Simulation summary

Task: estimate the rev-vdW-DF2 result for an ordered monolayer of the alcohol C18H38O (R-OH → RO* + H*, R = octadecyl, H* on a surface anion) on bare (0001)-oriented α-Al2O3 substrate (surface density 3.41 molecules per nm², 2 in each cell).
Answer: total number of gauche linkages in the tails 2 per cell, average number of bonds anchoring the adsorbate to the surface 1 per molecule and mean bond length between adsorbate O and surface Al 1.73 Å

Q: What does rev-vdW-DF2 give for an ordered monolayer of the phosphonic acid C8H19O3P (R-PO(OH)2 → RPO3H* + ½ H2, R = octyl) on bare W(110) surface (surface density 4.04 molecules per nm², 2 in each cell)?
A: The total number of gauche linkages in the tails is 0 per cell, the average number of bonds anchoring the adsorbate to the surface is 3 per molecule and the mean bond length between adsorbate O and surface W is 2.29 Å.

Task: estimate the rev-vdW-DF2 result for an ordered monolayer of the phosphonic acid C18H39O3P (R-PO(OH)2 → RPO3H* + ½ H2, R = octadecyl) on bare Cu(111) surface (surface density 5.21 molecules per nm², 2 in each cell).
Answer: total number of gauche linkages in the tails 0 per cell, average number of bonds anchoring the adsorbate to the surface 2.5 per molecule and mean bond length between adsorbate O and surface Cu 2.08 Å

Task: estimate the rev-vdW-DF2 result for an ordered monolayer of the sulfonic acid C4H10O3S (R-SO3H → RSO3* + ½ H2, R = butyl) on bare Co(0001) (3.81 molecules per nm², 1 per cell).
Answer: total number of gauche linkages in the tails 0 per cell, average number of bonds anchoring the adsorbate to the surface 2 per molecule and mean bond length between adsorbate O and surface Co 2.00 Å

Q: What does rev-vdW-DF2 give for an ordered monolayer of the alkyne C12H5F17 (R-C≡CH → RCC* + ½ H2, R = 1H,1H,2H,2H-perfluorodecyl) on bare Mo(110) surface (surface density 3.58 molecules per nm², 1 in each cell)?
A: The total number of gauche linkages in the tails is 1 per cell, the average number of bonds anchoring the adsorbate to the surface is 6 per molecule and the mean bond length between adsorbate C and surface Mo is 2.21 Å.

Q: What does rev-vdW-DF2 give for an ordered monolayer of the alcohol C12H26O (R-OH → RO* + H*, R = dodecyl, H* on a surface anion) on clean (111) facet of Cu2O (surface density 3.23 molecules per nm², 1 in each cell) (remark: a non-stoichiometric surface may be more stable; protons moved, so the layer isn't quite the equation's product; includes a rearrangement of the surface)?
A: The total number of gauche linkages in the tails is 0 per cell, the average number of bonds anchoring the adsorbate to the surface is 1 per molecule and the bond distance between the adsorbate O and the surface Cu is 1.95 Å.

Task: estimate the rev-vdW-DF2 result for an ordered monolayer of the thiol C12H26S (R-SH → RS* + H*, R = dodecyl, H* on a surface anion) on bare monoclinic HfO2(-111) (2.29 molecules per nm², 1 per cell).
Answer: total number of gauche linkages in the tails 0 per cell, average number of bonds anchoring the adsorbate to the surface 2 per molecule and mean bond length between adsorbate S and surface Hf 2.74 Å

Q: What does rev-vdW-DF2 give for an ordered monolayer of the phosphonic acid C4H11O3P (R-PO(OH)2 → RPO3H* + H*, R = butyl, H* on a surface anion) on bare anatase TiO2(101) (2.58 molecules per nm², 1 per cell)?
A: The total number of gauche linkages in the tails is 0 per cell, the average number of bonds anchoring the adsorbate to the surface is 2 per molecule and the mean bond length between adsorbate O and surface Ti is 2.04 Å.